Calculated properties

Q: What does r²SCAN+rVV10 give for LiK2SbBr6 in #148?
A: The average Bader volume of K is 23.4 Å3, the average Bader volume of Li is 3.9 Å3, the average Bader volume of Sb is 20.0 Å3 and the average Bader volume of Br is 39.9 Å3.

Q: What does HSE06 hybrid DFT give for C10H13NO5 in P-1?
A: The theoretical band gap E_g is 5.45 eV.